First-principles data

| compound | symmetry | theory | result | experimental value |
|---|---|---|---|---|
| Ga4Rh5Ni | P4/mmm | r2SCAN meta-GGA | plasma frequency 3.89 eV; rms Fermi velocity 4.63 ×10⁵ m/s; resistivity times mean free path 19.6 ×10⁻¹⁶ Ω m²; lowest plasma frequency 3.41 eV; highest plasma frequency 4.10 eV; resistivity times mean free path along best axis 16.6 ×10⁻¹⁶ Ω m² | - |
| strontium lanthanum gallate (SrLaGaO4) | I4mm | r2SCAN meta-GGA | shear modulus 79.1 GPa; Young's modulus 203 GPa; Poisson ratio 0.28; density 6.42 g/cm³; hydrostatic bulk modulus 155 GPa; universal anisotropy index 0.13 | SrLaGaO4 (K2NiF4 type, I4/mmm): density 6.388 g/cm³ |
| TaSrGe3 | P6_3/mmc | r2SCAN meta-GGA | interband ε2 (3 eV) 17; interband ε2 (5 eV) 8.3 | - |
| Au2TiMg | Fm-3m | r2SCAN meta-GGA | nearest neighbours (Mg–Au) 2.81 Å; nearest neighbours (Ti–Au) 2.81 Å | - |
| InCaGe | P-62m | r2SCAN meta-GGA | formation energy -0.5 eV per atom | - |
| FeMn2Si | F-43m | r2SCAN meta-GGA | electrons per atom (filled shells, Mn 3d) 5.8; band centre from the Fermi level (filled shells, Mn 3d) -2.79 eV; electrons per atom (filled shells, Fe 3d) 7.1; band centre from the Fermi level (filled shells, Fe 3d) -1.95 eV; electrons per atom (filled shells, Si 3p) 3.2; band centre from the Fermi level (filled shells, Si 3p) -4.68 eV | - |
| diiodine hexaoxide (IO3) | P-1 | r2SCAN+rVV10 | energy above hull 113 meV/atom; cohesive energy 2.65 eV/atom; density 5.42 g/cm³; formation energy with spin-orbit coupling -0.130 eV/atom | - |
| Ac2LiRbS4 | Cmcm | HSE06 hybrid DFT | calculated least direct gap 3.11 eV; calculated band gap with spin-orbit coupling 3.08 eV; calculated least direct gap with spin-orbit coupling 3.11 eV | - |